formula; case; functional; remark; result
Hf-O bond of Hf(OH)3-OAl(OH)2(H2O) (model cluster of doped or mixed HfO2) cleaved in water by H3PO4; explicit solvation by 3 further H2O, 1 mol dm⁻³ etchant, mechanism in which the metal first coordinates the new ligand; r²SCAN-D4/SMD//B3LYP-D4; "this method missed its lab check; the change with temperature is unreliable; the metal has fewer neighbors than in many solids, so may react far more easily than its film; the metal may hold too few waters; ωB97M-V's barriers on metals are below measured ones; forms with a further bridge, which can be much lower, were left out"; "lg(k/s⁻¹) per bond from Eyring theory at 80 °C and c(etchant) = 1 mol/L 7.7; lg(k/s⁻¹) per bond from Eyring theory at 160 °C and c(etchant) = 1 mol/L 8.5"
the aqueous cleavage of the Mo-O bond of MoO2(OH)-OMoO2OH (a cluster model of MoO3) by H3PO4; 4 further explicit waters, etchant at 1 mol/L, a path on which the metal first binds the new group; ωB97M-V/C-PCM//B3LYP-D4; "this method missed its lab check; the change with temperature is unreliable; the metal has fewer neighbors than in many solids, so may react far more easily than its film; the metal may hold too few waters; ωB97M-V's barriers on metals are below measured ones; forms with a further bridge, which can be much lower, were left out"; "lg(k/s⁻¹) per bond from Eyring theory at 80 °C and c(etchant) = 1 mol/L 4.2; lg(k/s⁻¹) per bond from Eyring theory at 160 °C and c(etchant) = 1 mol/L 5.7"
the aqueous oxidation of the In-P bond of In(OH)2(H2O)-PH2 (a cluster model of InP) by H2O2; 6 further explicit waters, etchant at 1 mol/L, multistep oxidation; LC-ωPBE-D3(BJ)/SMD//B3LYP-D4; "this method missed its lab check; the change with temperature is unreliable; the metal has fewer neighbors than in many solids, so may react far more easily than its film; the metal may hold too few waters; ωB97M-V's barriers on metals are below measured ones"; lg(k/s⁻¹) per bond from Eyring theory at 80 °C and c(etchant) = 1 mol/L -9.2
Si–N bond-breaking step in the wet etching of SiCN (modeled by the Si(CH3)2(NH2)-NHSiH3 cluster) by aqueous HO2⁻ with retention of the etchant's O–O bond; associative attack at 1 molar etchant, with 3 more water molecules included explicitly; LC-ωPBE-D3(BJ)/SMD//B3LYP-D4; "this method missed its lab check; the change with temperature is unreliable; ωB97M-V's Si-N barriers are far below those from measured etch rates"; lg(k/s⁻¹) per bond from Eyring theory at 80 °C and c(etchant) = 1 mol/L -0.8
aqueous cleavage of the Ti-N bond of Ti(NH2)3-NHTi(NH2)3 (a cluster model of a nitrogen-rich nitride of Ti) by HF with H3O⁺; extra explicit H2O: 3, etchant: 1 mol/L, preassociated, pathway: metal binds incoming ligand first; PBE0-D3(BJ)/SMD//B3LYP-D4; "this method missed its lab check; the change with temperature is unreliable; the metal has fewer neighbors than in many solids, so may react far more easily than its film; the metal may hold too few waters; ωB97M-V's barriers on metals are below measured ones; forms with a further bridge, which can be much lower, were left out"; log10 of the reaction rate per bond in 1/s from the Eyring equation at 80 °C with the preassociated etchant complex at 1 M 6.1
wet-etch step in which water, helped by NH3, breaks the Si-Si bond of Si(OH)F-Si on an edge of a ten-atom silicon cluster terminated by H (cluster model of the (100) Si face); associative attack at 1 molar etchant, with 3 more water molecules included explicitly; r²SCAN-D4/SMD//B3LYP-D4; "this method missed its lab check; the change with temperature is unreliable"; lg(k/s⁻¹) per bond from Eyring theory at 80 °C and c(etchant) = 1 mol/L 5.8
aqueous cleavage of the Al-O bond of Al(OH)2(H2O)-OSi(OH)3 (a cluster model of a silicate of Al) by two HF; extra explicit H2O: 3, etchant: 1 mol/L, preassociated, pathway: metal binds incoming ligand first; r²SCAN-D4/SMD//B3LYP-D4; "this method missed its lab check; the change with temperature is unreliable; the metal has fewer neighbors than in many solids, so may react far more easily than its film; the metal may hold too few waters; ωB97M-V's barriers on metals are below measured ones; forms with a further bridge, which can be much lower, were left out"; log10 of the reaction rate per bond in 1/s from the Eyring equation at 80 °C with the preassociated etchant complex at 1 M 6.8
hydrated F⁻ cleaving the Si-Si bond of SiH3-SiH3, a cluster model of silicon; associative attack at 1 molar etchant, with 2 more water molecules included explicitly; ωB97M-V/C-PCM//B3LYP-D4; "this method missed its lab check; the change with temperature is unreliable; rough, as its top isn't a saddle"; lg(k/s⁻¹) per bond from Eyring theory at 80 °C and c(etchant) = 1 mol/L 1.8
Ge-O bond breaking by HF(aq) in SiGe modeled as a GeH2(SiH3)-OH cluster; associative attack at 1 molar etchant, with 3 more water molecules included explicitly; DLPNO-CCSD(T)/CBS//B3LYP-D4 plus ωB97M-V/SMD solvation; this method missed its lab check; lg(k/s⁻¹) per bond from Eyring theory at 25 °C and c(etchant) = 1 mol/L -1.6
Ge-Si bond oxidation in SiGe (modeled as a GeH(SiH3)2-SiH3 cluster) by peracetic acid (PAA) in aqueous solution; oxidation by a one-step mechanism, 1 mol dm⁻³ etchant, 3 explicit water molecules added; ωB97M-V/SMD//B3LYP-D4; "this method missed its lab check; the change with temperature is unreliable; ωB97M-V's barriers for Ge and SiGe are far above those from measured etch rates"; lg(k/s⁻¹) per bond from Eyring theory at 80 °C and c(etchant) = 1 mol/L -4.5
OH⁻ cleavage of Si-C in SiF3-CH2OH(aq), a cluster model of a low-κ film as made or after plasma; associative attack at 1 molar etchant, with 3 more water molecules included explicitly; DLPNO-CCSD(T)/CBS//B3LYP-D4 plus ωB97M-V/SMD solvation; "this method missed its lab check; the change with temperature is unreliable"; lg(k/s⁻¹) per bond from Eyring theory at 80 °C and c(etchant) = 1 mol/L -9.2
aqueous-phase rupture of the Si–O linkage by H3PO4 in tin silicate modeled as the cluster Si(OH)3-OSn(OH)3; associative attack at 1 molar etchant, with 3 more water molecules included explicitly; ωB97M-V/C-PCM//B3LYP-D4; "this method missed its lab check; the change with temperature is unreliable; the metal has fewer neighbors than in many solids, so may react far more easily than its film; the metal may hold too few waters; forms with a further bridge, which can be much lower, were left out"; "lg(k/s⁻¹) per bond from Eyring theory at 80 °C and c(etchant) = 1 mol/L 3.5; lg(k/s⁻¹) per bond from Eyring theory at 160 °C and c(etchant) = 1 mol/L 5.1"
Al-Sb bond breaking by HBr(aq) in AlSb modeled as an AlCl2(H2O)-SbH2 cluster; reactants plus 3 explicit H2O, preformed etchant complex conc. 1 M, direct non-adduct route; ωB97M-V/C-PCM//B3LYP-D4; "this method missed its lab check; the change with temperature is unreliable; the metal has fewer neighbors than in many solids, so may react far more easily than its film; the metal may hold too few waters; ωB97M-V's barriers on metals are below measured ones"; log10 of the reaction rate per bond in 1/s from the Eyring equation at 80 °C with the preassociated etchant complex at 1 M 3.5
wet-chemical oxidation of the Si-C bond of Si(OH)2F-CH3 (low-k organosilicate cluster model) by aqueous CH3CO3H; multistep oxidation in 1 M etchant with 3 extra explicit solvent waters; ωB97M-V/C-PCM//B3LYP-D4; "this method missed its lab check; the change with temperature is unreliable; B3LYP-D4 and ωB97M-V disagree, so the saddle may be misplaced; probably too high, as this functional overestimates saddles with a long O-O bond"; lg(k/s⁻¹) per bond from Eyring theory at 80 °C and c(etchant) = 1 mol/L -12.5
the aqueous cleavage of the Ti-O bond of Ti(OH)3-OTi(OH)3 (a cluster model of TiO2) by acid hydrolysis with H3O⁺; 2 further explicit waters, etchant at 1 mol/L, hydrolysis; PBE0-D3(BJ)/SMD//B3LYP-D4; "this method missed its lab check; the change with temperature is unreliable; the metal has fewer neighbors than in many solids, so may react far more easily than its film; the metal may hold too few waters; ωB97M-V's barriers on metals are below measured ones; forms with a further bridge, which can be much lower, were left out"; "lg(k/s⁻¹) per bond from Eyring theory at 80 °C and c(etchant) = 1 mol/L 7.2; lg(k/s⁻¹) per bond from Eyring theory at 160 °C and c(etchant) = 1 mol/L 7.4"
aqueous cleavage of the Ti-N bond of Ti(NH2)3-NHTi(NH2)3 (a cluster model of a nitrogen-rich nitride of Ti) by acid hydrolysis with H3O⁺; 1 M etchant, +3 explicit H2O, hydrolytic cleavage; ωB97M-V/C-PCM//B3LYP-D4; "this method missed its lab check; the change with temperature is unreliable; the metal has fewer neighbors than in many solids, so may react far more easily than its film; the metal may hold too few waters; ωB97M-V's barriers on metals are below measured ones; forms with a further bridge, which can be much lower, were left out"; "lg(k/s⁻¹) per bond from Eyring theory at 80 °C and c(etchant) = 1 mol/L 5.5; lg(k/s⁻¹) per bond from Eyring theory at 160 °C and c(etchant) = 1 mol/L 6.8"
the aqueous oxidation of the Si-H bond of SiH3-H by H2SO5; 3 further explicit waters, etchant at 1 mol/L, its parts already together, one-step oxidation; ωB97M-V/C-PCM//B3LYP-D4; "this method missed its lab check; the change with temperature is unreliable; B3LYP-D4 and ωB97M-V disagree, so the saddle may be misplaced; probably too high, as this functional overestimates saddles with a long O-O bond"; "log10 of the reaction rate per bond in 1/s from the Eyring equation at 80 °C with the preassociated etchant complex at 1 M -11.9; log10 of the reaction rate per bond in 1/s from the Eyring equation at 130 °C with the preassociated etchant complex at 1 M -9.6"
Si(NH2)(OH)2-OSiH3 + H2F3⁻ reaction in water (Si–O cleavage, silicon oxynitride cluster model); associative attack at 1 molar etchant, with 3 more water molecules included explicitly; LC-ωPBE-D3(BJ)/SMD//B3LYP-D4; "this method missed its lab check; the change with temperature is unreliable; probably overstates the barrier, as another protonated group would leave first"; lg(k/s⁻¹) per bond from Eyring theory at 80 °C and c(etchant) = 1 mol/L 6.3
the aqueous cleavage of the Ti-O bond of Ti(OH)3-OTi(OH)3 (a cluster model of TiO2) by HF; 1 further explicit water, etchant at 1 mol/L, a path on which the metal first binds the new group; ωB97M-V/C-PCM//B3LYP-D4; "this method missed its lab check; the change with temperature is unreliable; the metal has fewer neighbors than in many solids, so may react far more easily than its film; the metal may hold too few waters; ωB97M-V's barriers on metals are below measured ones; forms with a further bridge, which can be much lower, were left out"; lg(k/s⁻¹) per bond from Eyring theory at 80 °C and c(etchant) = 1 mol/L 1.7
the aqueous cleavage of the Ga-N bond of GaF2(H2O)-NHGa(OH)2(H2O) (a cluster model of GaN) by HF with H3O⁺; 3 further explicit waters, etchant at 1 mol/L, its parts already together, a path on which the metal first binds the new group; ωB97M-V/C-PCM//B3LYP-D4; "this method missed its lab check; the change with temperature is unreliable; the metal has fewer neighbors than in many solids, so may react far more easily than its film; the metal may hold too few waters; ωB97M-V's barriers on metals are below measured ones; forms with a further bridge, which can be much lower, were left out"; log10 of the reaction rate per bond in 1/s from the Eyring equation at 80 °C with the preassociated etchant complex at 1 M 5.9
Ge–Ge bond-breaking reaction between OH⁻ and Ge(SiH3)2(OH)-GeH3, a cluster model for SiGe, in water; associative attack at 1 molar etchant, with 3 more water molecules included explicitly; ωB97M-V/SMD//B3LYP-D4; "this method missed its lab check; ωB97M-V's barriers for Ge and SiGe are far above those from measured etch rates"; "lg(k/s⁻¹) per bond from Eyring theory at 25 °C and c(etchant) = 1 mol/L -2.0; common logarithm of the per-bond second-order rate constant k_2 in L mol⁻¹ s⁻¹ (Eyring theory, 25 °C, infinite dilution) -2.0"
aqueous cleavage of the Si-P bond of SiH2(OH)-PH2 (a cluster model of phosphorus-doped silicon) by OH⁻ with N(CH3)4⁺; 3 additional explicit water molecules, 1 M preassociated etchant, associative pathway; PBE0-D3(BJ)/SMD//B3LYP-D4; "this method missed its lab check; the change with temperature is unreliable"; log10 of the reaction rate per bond in 1/s from the Eyring equation at 80 °C with the preassociated etchant complex at 1 M 4.1
the aqueous cleavage of the Si-C bond of Si(OH)3-CH2F (a cluster model of a low-k film, as made or after a plasma) by HF; 3 further explicit waters, etchant at 1 mol/L, associative path; DLPNO-CCSD(T)/CBS//B3LYP-D4 plus ωB97M-V/SMD solvation; "this method missed its lab check; the change with temperature is unreliable"; lg(k/s⁻¹) per bond from Eyring theory at 80 °C and c(etchant) = 1 mol/L -11.8
Y-O bond breaking by H3PO4(aq) in Y2O3 modeled as an Y(OH)F(H2O)-OY(OH)2(H2O) cluster; explicit solvation by 3 further H2O, 1 mol dm⁻³ etchant, mechanism in which the metal first coordinates the new ligand; ωB97M-V/C-PCM//B3LYP-D4; "this method missed its lab check; the change with temperature is unreliable; the vibrations don't confirm a saddle; the metal has fewer neighbors than in many solids, so may react far more easily than its film; the metal may hold too few waters; ωB97M-V's barriers on metals are below measured ones; forms with a further bridge, which can be much lower, were left out"; "lg(k/s⁻¹) per bond from Eyring theory at 80 °C and c(etchant) = 1 mol/L 2.4; lg(k/s⁻¹) per bond from Eyring theory at 160 °C and c(etchant) = 1 mol/L 4.1"